First-principles data

Crystal; Space group; Case; Theory; Remark; Result
VCrGaC; P-3m1; -; PBEsol+DMFT; -; "max. long-lived d moment (PM state) 0.257 μB; largest instantaneous d-shell magnetic moment 1.929 μB; quasiparticle mass enhancement 1.262"
intermetallic ScHf2Fe9; R-3m; +4.5% (0001) biaxial strain; PBEsol+DMFT; -; "max. long-lived d moment (PM state) 1.402 μB; largest instantaneous d-shell magnetic moment 2.179 μB; quasiparticle mass enhancement 2.640"
intermetallic Sc2CrPd9; P4/mmm; -; PBEsol+DMFT; -; "max. long-lived d moment (PM state) 4.139 μB; largest instantaneous d-shell magnetic moment 4.258 μB"
intermetallic Co2Pd3Fe4; C2/m; -; PBEsol+DMFT; -; "max. long-lived d moment (PM state) 2.442 μB; largest instantaneous d-shell magnetic moment 2.717 μB"
manganese boride (MnB4); Pnnm; +1% (100) biaxial strain; PBEsol+DMFT; -; "max. long-lived d moment (PM state) 0.472 μB; largest instantaneous d-shell magnetic moment 1.799 μB; quasiparticle mass enhancement 1.967"
TiAg2Al; Fm-3m; on the lattice of TiCu2Al; PBEsol+DMFT; -; "max. long-lived d moment (PM state) 0.208 μB; largest instantaneous d-shell magnetic moment 1.689 μB; quasiparticle mass enhancement 1.198"
Pt3PdNi4; Pmm2; -; PBEsol+DMFT; -; "max. long-lived d moment (PM state) 0.404 μB; largest instantaneous d-shell magnetic moment 1.059 μB; quasiparticle mass enhancement 1.899"
intermetallic Ru3AgCu2; P3m1; -; PBEsol+DMFT; -; "max. long-lived d moment (PM state) 0.384 μB; largest instantaneous d-shell magnetic moment 1.612 μB; quasiparticle mass enhancement 1.300"
magnesium indium manganese sulfide (Mg2In3MnS8); R-3m; -; PBEsol+DMFT; -; "max. long-lived d moment (PM state) 4.000 μB; largest instantaneous d-shell magnetic moment 4.120 μB"
Fe3CoSi4; R3; +3.6% biaxial strain in the (0001) plane, other dimensions held; PBEsol+DMFT; -; "max. long-lived d moment (PM state) 0.500 μB; largest instantaneous d-shell magnetic moment 1.699 μB; quasiparticle mass enhancement 1.661"
LaMnNP; P4/nmm; -1.5% (001) biaxial strain; PBEsol+DMFT; -; "max. long-lived d moment (PM state) 1.213 μB; largest instantaneous d-shell magnetic moment 2.179 μB; quasiparticle mass enhancement 2.766"
Pb2RuTaO6; P4/mmm; +2% biaxial strain in the (110) plane, other dimensions held; PBEsol+DMFT; -; "max. long-lived d moment (PM state) 0.577 μB; largest instantaneous d-shell magnetic moment 1.350 μB; quasiparticle mass enhancement 1.903"
YCuO3; R-3c; -; PBEsol+DMFT; -; "max. long-lived d moment (PM state) 0.122 μB; largest instantaneous d-shell magnetic moment 0.949 μB; quasiparticle mass enhancement 1.338"
intermetallic CuRuFeAl; F-43m; -; PBEsol+DMFT; -; "max. long-lived d moment (PM state) 2.099 μB; largest instantaneous d-shell magnetic moment 2.458 μB"
vanadium sulfide (VS3); Cmcm; lattice fixed to that of NbS3; PBEsol+DMFT; -; "max. long-lived d moment (PM state) 0.990 μB; largest instantaneous d-shell magnetic moment 1.908 μB; quasiparticle mass enhancement 3.410"
hafnium zirconium vanadium nitride (Hf3Zr2VN6); P3m1; +2% equibiaxial strain in (0001), other strain components zero; PBEsol+DMFT; -; "max. long-lived d moment (PM state) 1.282 μB; largest instantaneous d-shell magnetic moment 2.090 μB; quasiparticle mass enhancement 2.003"
intermetallic RhCo3Ni; Imm2; -; PBEsol+DMFT; -; "max. long-lived d moment (PM state) 0.888 μB; largest instantaneous d-shell magnetic moment 1.648 μB; quasiparticle mass enhancement 2.174"
AgFe2SbTe4; I-42m; -; PBEsol+DMFT; not the ground state; "max. long-lived d moment (PM state) 3.803 μB; largest instantaneous d-shell magnetic moment 3.843 μB"
vanadium nickel phosphide (V6NiP); P3; -; PBEsol+DMFT; -; "max. long-lived d moment (PM state) 0.298 μB; largest instantaneous d-shell magnetic moment 1.880 μB; quasiparticle mass enhancement 1.299"
intermetallic Sr2Rh2Co; Immm; -; PBEsol+DMFT; -; "max. long-lived d moment (PM state) 1.446 μB; largest instantaneous d-shell magnetic moment 1.789 μB; quasiparticle mass enhancement 3.296"
intermetallic NiCuSn; Imma; under an applied pressure of 4.5 GPa; PBEsol+DMFT; -; "max. long-lived d moment (PM state) 0.106 μB; largest instantaneous d-shell magnetic moment 0.973 μB; quasiparticle mass enhancement 1.335"
LiAgCu4Ga2S8; Amm2; -; PBEsol+DMFT; -; "max. long-lived d moment (PM state) 0.038 μB; largest instantaneous d-shell magnetic moment 0.484 μB; quasiparticle mass enhancement 1.026"
Fe2AuCo2NiGa2; P-4m2; -; PBEsol+DMFT; -; "max. long-lived d moment (PM state) 2.360 μB; largest instantaneous d-shell magnetic moment 2.616 μB"
iron cobalt manganese boride (Fe4CoMn3B4); Amm2; -; PBEsol+DMFT; -; "max. long-lived d moment (PM state) 1.492 μB; largest instantaneous d-shell magnetic moment 2.443 μB; quasiparticle mass enhancement 2.570"